First-principles data

## GaAsO4 in Cmmm
hybrid DFT (HSE06) results
lattice constant a: 6.099 Å
lattice constant b: 6.532 Å
lattice constant c: 2.863 Å
density: 6.075 g/cm³
mean distance to the nearest neighbour: 1.834 Å
mean distance from Ga to its 6 nearest neighbours: 1.962 Å
experiment: GaAsO4 (hexagonal, P3121): density 4.2 g/cm³ (calculated from X-ray cell)

## Ta4Cu in Fmmm
DFT (r2SCAN) results
remark: without LO-TO splitting
top optical phonon: 209 cm⁻¹

## AgCuCl6 in P312
DFT-PBEsol results
density of states within about 0.2 eV of the Fermi level: 0.935 states/eV per atom
shear modulus (Hill average): 11.72 GPa
Young's modulus (Hill average): 32.10 GPa
elastic constant C11: 51.43 GPa
elastic constant C12: 31.86 GPa
elastic constant C13: 34.78 GPa

## In2Ga2AlP5 in Imm2
hybrid DFT (HSE06) results
remark: doubtful
mean electron mass: 0.36 electron masses

## Cu5InP in P4/mmm
PET-OMat-S (machine-learned potential) results
bulk modulus: 110 GPa

## Ti4FeNi in P4/mmm
DFT-PBEsol results
elastic constant C33: 219.5 GPa
elastic constant C44: 72.11 GPa
Poisson's ratio (Hill average): 0.308
longitudinal speed of sound in a polycrystal: 6.445 km/s
transverse speed of sound in a polycrystal: 3.392 km/s
elastic Debye temperature: 470.1 K

## Sc2Ru2Al in Immm, +1.6% (001) biaxial strain
PET-OMat-S (machine-learned potential) results
lowest optical phonon at the zone centre (negative if imaginary): 119.5 cm⁻¹

## Ba2Mg3Si in R-3m
SevenNet-0 (machine-learned potential) results
lowest optical phonon at the zone centre (negative if imaginary): 66.12 cm⁻¹

## LiHf4InC2 in P-6m2
DFT (r2SCAN) results
density: 9.949 g/cm³
mean distance to the nearest neighbour: 2.495 Å
lattice constant a: 3.280 Å
lattice constant c: 15.40 Å
mean distance from the Li site to its 12 nearest neighbours: 3.301 Å

## AuIrS2 in R-3m, uniaxial strain ε = -2% along [0001]
PET-OMAD-S+D3(BJ) (machine-learned potential) results
energy relative to the unstrained cell: 6.087 meV/atom
uniaxial stress, positive in tension: -5.367 GPa

## CaGa2SiN4 in I-42m
DFT-PBEsol results
bulk modulus: 152 GPa

## Ag3Cd2BiO6 in C2/m, -1% (010) biaxial strain
MACE-MPA-0 (machine-learned potential) results
remark: without LO-TO splitting
top optical phonon: 528 cm⁻¹

## AgGaC4N4 in P-43m
DFT (r2SCAN) results
static permittivity: 3

## Ca2PdPtGa4Sn2 in Amm2
DFT-PBEsol results
bulk modulus: 72 GPa

## Ca2AlNbO6 in I4/m, in the Sr2AlNbO6 lattice
optPBE-vdW results
lowest optical phonon at the zone centre (negative if imaginary): -109.8 cm⁻¹

## YInOSe2 in P4/nmm
MS1 results
volume: 21 Å³ per atom

## ordered Si0.1Ge0.9 in I-4m2, uniaxial strain ε = +0.8% along [110]
hybrid DFT (HSE06) results
mean transverse strain: -0.205 %

## Cu2Al5 in C2/m
DFT (r2SCAN) results
density of states within about 0.2 eV of the Fermi level: 0.320 states/eV per atom

## BaRuAs in P4/nmm, +2% (001) biaxial strain
SCAN results
density of states within about 0.2 eV of the Fermi level: 0.599 states/eV per atom

## K2NiF4-type Ba2SnO4, uniaxial strain ε = +1.5% along [100]
MS1 results
energy relative to the unstrained cell: 1.500 meV/atom
uniaxial stress, positive in tension: 2.253 GPa

## LuCuAl in P63/mmc
DFT (LDA) results
energy of formation: -0.4 eV per atom

## SrRhGe2Si in I4mm
hybrid DFT (HSE06) results
remark: doubtful: it includes the strain energy of another functional's geometry
energy of formation: -0.6 eV per atom

## Hf2TiZr6Ag3 in Cmmm
DFT (r2SCAN) results
density of states within about 0.4 eV of the Fermi level: 0.829 states/eV per atom
highest zone-centre vibration of the computed cell: 206.0 cm⁻¹
energy of mixing from HfZr2Ag and TiZr2Ag in the P4/mmm structure: 5.456 meV/atom

## PdNiAs in P-62m
PBEsol+DMFT results
largest lasting moment of a d shell in the paramagnet: 0.068 μB
largest instantaneous moment of a d shell: 0.991 μB
mass enhancement of the quasiparticles: 1.218